- ScMo2Al4(101) slab (space group I4/mmm), 16.5 Å film: HSE (remark: doubtful: it includes the strain energy of another functional's geometry) E_surf 1.91 J m-2
- Sc2BiO2 (space group I4/mmm), (101) surface, 10.5 Å film: HSE12 (remark: doubtful: it includes the strain energy of another functional's geometry) E_surf 0.95 J m-2
- TiSiNbGe3(100) slab (space group C2), 4.3 Å film: r²SCAN+SOC (remark: doubtful: it includes the strain energy of another functional's geometry) E_surf 1.22 J m-2
- ordered Zr0.8Ti0.2C(110) slab (space group I4/mmm), 9.2 Å film: HSE (remark: doubtful: it includes the strain energy of another functional's geometry) E_surf 1.66 J m-2
- Cd2ZnS3(10-10) slab (space group P63mc), 10.4 Å film: LDA (remark: doubtful: it includes the strain energy of another functional's geometry) E_surf 0.45 J m-2
- RuCoNi (space group C2/m), (100) surface, 20.9 Å film: r²SCAN E_surf 2.46 J m-2
- PtNi3(11-20) slab (space group R-3m), 6.5 Å film: LDA (remark: doubtful: it includes the strain energy of another functional's geometry) E_surf 2.93 J m-2
- barium bismuth oxyborate(110) slab (space group C2/m), 9.5 Å film: TM (remark: doubtful: it includes the strain energy of another functional's geometry) E_surf 0.78 J m-2